Computed values

| Compound | Method | E_surf [J/m2] |
|---|---|---|
| β-Mn-type Mo3Al2C(111) surface | LDA | 2.58 |